DFT results

aqueous conversion of [SbBr(OH)2(H2O)] (seesaw, singlet) to [SbBr(OH)2(H2O)2] (square pyramidal, singlet), atom balance closed with H2O(liq) / r2SCAN-D4/SMD//B3LYP-D4 with no outer waters (remark: not checked against measurements) / ΔG° at 25 °C 11.2 kJ/mol
hexafluoroacetylacetone (enol) adsorbed on Si(100)-(2×1), with one F on each dimer atom, adsorbed as the whole molecule, 0.85 per square nanometre / r2SCAN+rVV10 (remark: at best metastable, as a reacted form is lower in r2SCAN+rVV10) / surface deformation energy 0.10 eV / molecular deformation energy on adsorption 0.03 eV / E_int between the deformed adsorbate and surface -0.72 eV / change in nonlocal dispersion energy on adsorption -0.39 eV
the reaction MoF6* → MoF5* + F* on Mo(110) precovered with 10.7 O per nm², 1.12 nm² cell / harmonic transition-state theory on optB88-vdW//rev-vdW-DF2 (remark: the same calculation in rev-vdW-DF2 missed its lab check on clean surfaces' barriers; the layer has a lower arrangement that the search missed; the layer rearranges into a higher form than its reference, and a lower one may exist; any barrier to entering the layer is left out) / log10 of the reactive uptake coefficient at 300 °C, excluding site blocking by the layer 0.0
Al3Ni5 [Cmmm], Ni randomly substituted for Al, defect concentration 17% on the Al sublattice, 6.2 per 100 sites overall, FM starting configuration, frozen lattice, orientationally averaged / PBEsol + Kubo-Greenwood / spin-resolved residual resistivity for spin aligned with the starting magnetization 140 micro-ohm cm / ρ0↓ (↓ = spin antiparallel to the starting moments) 140 micro-ohm cm
4-atom rhenium cluster on the (111) surface of iridium, unreacted adsorbed state / r2SCAN+rVV10 (remark: this method missed its lab check) / heaped or upright form energy, taken relative to the flat-lying form 1.39 eV
amorphous ternary oxide containing indium and zinc in a mole ratio of 1 to 2, O atom (bonded to 3 In and 1 Zn; 2.74 Å from the defect) at an O vacancy holding one H (charge -1; as H on metal; the missing O was bonded to 4 Zn; nearest metals Zn at 1.6 Å, Zn at 1.6 Å, Zn at 1.8 Å, Zn at 2.1 Å and Zn at 3.3 Å) / r2SCAN meta-GGA (remark: such values missed their lab check; a learned potential made the glass; it may ionize in a larger cell; metals trap two of the electrons, and in HSE06 such forms are almost never as stable as charge +1) / ¹⁷O NMR quadrupolar coupling parameter C_Q -2.20 MHz / asymmetry parameter η of the electric field gradient tensor 0.39
amorphous-phase SnO2, one H2 molecule, lowest-energy site in one cell, centered 1.91 Å from the nearest atom of the pristine glass, shortest contact H–O 1.84 Å / rev-vdW-DF2 on r2SCAN+rVV10 geometries (remark: not checked against measurements; a learned potential made the glass; for the intact gas, which may also react with the glass) / insertion energy (from the gas phase, negative when bound) 0.47 eV
an extra H atom in amorphous Ta50Si20N30, in one cell, at the highest saddle of the easiest endless path, with nearby atoms Si 1.74, Ta 1.89, Si 2.03 Å away, without zero-point energy / r2SCAN meta-GGA (remark: not checked against measurements; for H in metallic glasses such barriers are mostly above the measured ones; a learned potential made the glass) / activation energy Qp for permeation from gaseous H2 on a per-atom basis 0.91 eV / activation energy for diffusion Qd 1.16 eV
monoclinic HfO2, Mn incorporated on the Hf sublattice (MnHf), q = -2, S = 5/2, n_def = 1×10²⁰ cm⁻³, without phonon–carrier scattering, orientational average / HSE06 (partly with r2SCAN force constants) + T-matrix and Boltzmann transport (remark: the same calculation in r2SCAN missed its lab check on dopants that give free carriers; leaves out scattering by the defect's spin or reorientation; the host's anharmonic force constants fit less well than usual) / κL (300 K, defect mass perturbation only) 12.4 W/m-K
amorphous ternary oxide containing indium and gallium in a mole ratio of 1 to 1, Ga atom (bonded to 4 O; 2.92 Å from the defect) at interstitial H (charge -1; as a hydroxyl; nearest metals Ga at 2.6 Å, In at 2.7 Å, In at 2.9 Å, In at 2.9 Å and Ga at 2.9 Å) / HSE06 on r2SCAN geometries (remark: such values missed their lab check; a learned potential made the glass; metals trap two of the electrons, and in HSE06 such forms are almost never as stable as charge +1) / ⁷¹Ga QCC (C_Q) -36.0 MHz
interstitial H near SiO2 on the (0001)/(000-1) faces of 4H-SiC, model 3, depth 4.9 Å into 4H-SiC measured from interface 1, the (0001) Si face of 4H-SiC facing SiO2, 1 C and 1 Si bonding partners at charge +1, 3 Si at charge -1 / TASK (remark: one site in one model; a metastable level in HSE06; the same calculation in HSE06 missed its lab check) / defect level (+1/0) above EV of 4H-SiC 2.30 eV / defect level (0/-1) above EV of 4H-SiC 0.76 eV
InGaZnO4 in a low-density amorphous state at 5.24 g/cm³, Ga atom (bonded to 4 O; 3.31 Å from the defect) at interstitial H (charge +1; as a hydroxyl; nearest metals Zn at 2.5 Å, Zn at 2.6 Å, Ga at 3.3 Å, Zn at 3.4 Å and In at 3.4 Å) / r2SCAN meta-GGA (remark: not checked against measurements; a learned potential made the glass; includes a lasting rearrangement of the glass; without the cell's charged background, about 0.2 eV higher per unit of positive charge; with the core hole its sign may differ) / initial-state gallium 1s core-electron binding energy minus its mean value in the film without defects 0.11 eV / initial-state contribution to the Ga 1s binding energy shift, referenced to the same atom with no defect present -0.05 eV
otherwise H-covered Si(001)-2×1, reaction Ga(CH3)2* + H* → GaCH3* + CH4(g) (elimination from an adsorbed fragment; the group's CH3 leaves with the other site's H) at the two atoms of one dimer (Ge-Ga(CH3)2 and Ge-H), 2.36 nm² cell / r2SCAN+rVV10 / zero-point correction to the reaction barrier -0.03 eV / zero-point correction to the reaction energy to the separated products 0.05 eV
RuCp2 adsorbed on bare C54-TiSi2(001), adsorbed as the whole molecule, 0.64 per square nanometre / r2SCAN+rVV10 (remark: partly dissociated, with a bond stretched by over 18%; the thin slab distorts; the surface is metastable, as it has a lower form; a bond of the surface opens) / q_ads (Bader, net) -2.27 e / change in surface work function due to the adsorbate -0.09 eV
InP, C incorporated on the P sublattice next to the P vacancy (CP–VP), charge 0, atom: In with 1 C at 2.18 Å and 2 P at 2.55 to 2.56 Å, 2.2 Å from the defect / PBEsol ΔSCF on r2SCAN geometries (remark: such values missed their lab check, which had only other elements; one k-point can split like atoms by about 0.3 eV) / In 3d XPS chemical shift relative to the defect-free host 0.22 eV
decomposition of Co(CO)3(NO)* to Co(CO)2(NO)* + CO* on C2H5-covered Al/Co-terminated CoAl(110) at 3.3 C2H5/nm², A = 0.91 nm² / r2SCAN+rVV10//rev-vdW-DF2 (remark: the same calculation in rev-vdW-DF2 missed its lab check on clean surfaces' barriers; the saddle has no imaginary mode on a rigid slab; the slab's lower magnetic state isn't used; further bonds break past the saddle) / apparent activation energy relative to the gas-phase reactant -3.44 eV
amorphous In-Ga-Zn-O (In:Ga:Zn = 1:2:1), Ga atom (bonded to 5 O; 3.43 Å from the defect) at interstitial H (charge -1; as H on metal; nearest metals Ga at 1.5 Å, Ga at 2.6 Å, Ga at 2.8 Å, Ga at 3.4 Å and Zn at 3.4 Å) / r2SCAN meta-GGA (remark: not checked against measurements; a learned potential made the glass; usually not the lowest form at this charge; includes a lasting rearrangement of the glass; without the cell's charged background, about 0.2 eV higher per unit of positive charge; with the core hole its sign may differ) / initial-state gallium 1s core-electron binding energy minus its mean value in the film without defects -0.24 eV / initial-state contribution to the Ga 1s binding energy shift, referenced to the same atom with no defect present 0.13 eV
amorphous ternary oxide containing gallium and zinc in a mole ratio of 1 to 2, O atom (bonded to 1 Ga and 2 Zn; to 1 Ga and 3 Zn without the defect; 3.60 Å from the defect) at interstitial H (charge -1; as a hydroxyl; nearest metals Zn at 2.2 Å, Zn at 2.4 Å, Zn at 2.5 Å, Zn at 2.6 Å and Zn at 2.7 Å) / r2SCAN meta-GGA (remark: such values missed their lab check; a learned potential made the glass; metals trap two of the electrons, and in HSE06 such forms are almost never as stable as charge +1; includes a lasting rearrangement of the glass) / ¹⁷O NMR quadrupolar coupling parameter C_Q 4.53 MHz / asymmetry parameter η of the electric field gradient tensor 0.57
interstitial O near the interface of HfO2/SiO2 on Si(110), 0.7 Å into the amorphous SiO2 from interface 1, the upper (110) face of Si against SiO2, bonded to 2 Si at charge 0, bonded to 2 Si at charge -2 / r2SCAN meta-GGA (remark: one site in one model; its rebonding leaves an atom further out short of a bond; the defect moves or rebonds away from this site; its depth differs with its charge; the same calculation in HSE06 missed its lab check) / effective correlation energy U (negative for negative-U behavior), charge state -1 -2.80 eV
alpha-Al2O3 [R-3c], La incorporated on the Al sublattice next to an interstitial Cu atom (La_Al–Cu_i), charge +3, spin 1, about C1 symmetry, nucleus: O with 1 Cu at 1.91 Å and 4 Al at 1.95 to 2.11 Å, 1.91 Å from the atom with the most spin / DD-PBE0 on HSE06 geometries / ¹⁷O isotropic hyperfine coupling constant -20.3 MHz / axial component of the ¹⁷O hyperfine tensor, (A∥ − A_iso)/2 -15.5 MHz / ¹⁷O NQCC -3.68 MHz / Voronoi spin population of the atom 0.162 electrons
bare Nb(110), etch step CH3F(g) → CH3 (on 3 Nb) + F (on 3 Nb) (CH3F breaking its C-F bond), 1.23 nm² cell / r2SCAN+rVV10 (remark: not checked against measurements) / adsorption energy E_ads prior to reaction, with negative values for exothermic adsorption -0.43 eV / energy of the product relative to the separated reactants -3.86 eV
α-cristobalite SiO2(101) surface with 4.9 single silanol groups per nm², band of the symmetric C-H stretch of CH3 bonded to Hf (one mode per cell) at the reacting site after the step O-H* + Hf(MeCp)2Me(OMe) → O-Hf(MeCp)Me(OMe)* + MeCpH, simulation cell of 1.6 nm² / DFT (PBEsol) (remark: not checked against measurements; the product may have lower forms; rough, from few k-points) / IIR per cell (in-plane, x + y) 5.2 km/mol
Ge, N substitutional next to a Sn substitutional (NGe–SnGe), spin magnetic moments of 1 and 0 μB in charge states 0 and -1, respectively / HISS (remark: one vibration describes it poorly; such values missed their lab check) / dimensionless Huang–Rhys coupling constant S for the defect relaxing in charge state 0 from its charge -1 geometry 15 / 1D effective phonon energy ħΩ, charge 0, 0/-1 CCD 22 meV / dimensionless Huang–Rhys coupling constant S for the defect relaxing in charge state -1 from its charge 0 geometry 24 / 1D effective phonon energy ħΩ, charge -1, 0/-1 CCD 17 meV
amorphous In-Ga-Zn oxide (In:Ga:Zn = 1:3:6), O atom (bonded to 1 In and 3 Zn; 2.84 Å from the defect) at an O vacancy (charge +2; the missing O was bonded to 1 In and 3 Zn; nearest metals Zn at 2.0 Å, Zn at 2.0 Å, In at 2.4 Å, Zn at 2.5 Å and Zn at 2.9 Å) / HSE06 on r2SCAN geometries (remark: such values missed their lab check; a learned potential made the glass) / ¹⁷O NMR quadrupolar coupling parameter C_Q -3.33 MHz
GaN, Zn incorporated on the Ga sublattice next to the Ga vacancy (ZnGa–VGa), total spin moment of 0 μB in the 0 charge state and 1 μB in the -1 charge state, with a metastable structure in the -1 charge state / DD-r2SCAN (remark: the same atoms are lower as another defect) / mass-weighted lattice relaxation ΔQ between the 0 and -1 charge states 2.15 amu^½ Å / maximum ionic displacement between the 0 and -1 charge states 0.11 Å
amorphous In-Ga-Zn oxide (In:Ga:Zn = 1:3:2), O atom (neighbours Ga at 1.87 Å (which has 4 O), Zn at 2.02 Å (5 O), Zn at 2.04 Å (4 O)), defect-free, quenched sample 7, 1 eV broadening, energy scale calibrated to ZnO's measured peak / r2SCAN with a full core hole (remark: such values missed their lab check; a learned potential made the glass) / X-ray absorption peak energy Ep (O K edge, 5th of 6 peaks) 544.3 eV / X-ray absorption peak energy Ep (O K edge, 6th of 6 peaks) 547.1 eV
Co substituting for Mo at the coincidence interface of tetragonal MoSi2(110) with Si-terminated 3C-SiC(111), substituting on the most open Mo site, one solute atom per 0.71 nm², matched at 4:9 surface cells, rotated by 0.1°, SiC strained by -2% and -2.3% / r2SCAN meta-GGA (remark: not checked against measurements; an idealized interface, with no sites tried inside the SiC) / energy of the segregated solute minus that of the solute on a substitutional site in bulk MoSi2 -1.40 eV
HfSe2 under ZrSSe (S-Zr-Se from the bottom), AbC AcB-stacked bilayer, site order bottom to top, uppercase = anion, coherently strained layers / optB86b-vdW (remark: not checked against measurements; sensitive to the choice of valence shells) / spacing of the atomic planes bounding the van der Waals gap 3.060 Å
free-standing (010) slab of polar orthorhombic (Pca21) Hf0.5Zr0.5O2 with 6 cation layers, polar axis c, Hf and Zr in alternate planes, 2×1 cell, bare, doped with 2 N for O and 1 O vacancy per 53 Å² cell, dopants in the middle layers / PBEsol on r2SCAN+rVV10 geometries (remark: not checked against measurements; the doped film is only metastable; includes a rearrangement of a face) / ΔE_sol (reactant NH3, product H2O) 2.484 eV per N / absolute change in vacuum-level offset upon doping 0.00 eV
[Hf(C2O4)3(H2O)2]2− in water, square antiprismatic, singlet, ligand bound by 6 carboxyl O; ligand, in any protonation state: oxalate / ωB97M-V/SMD//B3LYP-D4 with no outer waters / minimum Wiberg bond order between Hf and a carboxyl O of the ligand 0.43 / WBI_max for Hf–O(carboxyl) 0.48 / minimum Hf–water Wiberg bond order 0.32 / largest Hf–water Wiberg bond order 0.34
Ba-substituted polar orthorhombic Hf0.5Zr0.5O2 with Ba on 3.12% of cation sites and 1.56% of the O sites vacant to compensate it, in-plane lattice fixed to the polar phase's (111) plane at -3% biaxial strain, most stable orientation of this phase, one Zr16Hf15BaO63 special quasirandom structure / r2SCAN+rVV10 (remark: not checked against measurements) / smallest of the three pseudocubic lattice parameters 4.991 Å / intermediate pseudocubic lattice constant 5.034 Å / length of the longest pseudocubic cell edge 5.202 Å
c-BN, interstitial Fe atom (Fe_i), 1 × 10²⁰ cm⁻³ defects in the -1 charge state, 1 unpaired electron each, excluding scattering by free carriers / PBEsol (partly with r2SCAN force constants) + T-matrix and Boltzmann transport (remark: the same calculation in r2SCAN missed its lab check on dopants that give free carriers; the defect's scattering is probably a little low; leaves out scattering by the defect's spin or reorientation; from a small supercell, whose images affect the defect strongly; sensitive to a small gap between the defect's levels) / mean phonon-defect scattering rate τ⁻¹ at 3 THz from the force-constant perturbation VK alone 1.9 ns⁻¹ / mean phonon-defect scattering rate τ⁻¹ at 4 THz from the force-constant perturbation VK alone 9.2 ns⁻¹ / mean phonon-defect scattering rate τ⁻¹ at 6 THz from the force-constant perturbation VK alone 310 ns⁻¹ / mean phonon-defect scattering rate τ⁻¹ at 8 THz from the force-constant perturbation VK alone 240 ns⁻¹ / mean phonon-defect scattering rate τ⁻¹ at 12 THz from the force-constant perturbation VK alone 220 ns⁻¹ / mean phonon-defect scattering rate τ⁻¹ at 16 THz from the force-constant perturbation VK alone 210 ns⁻¹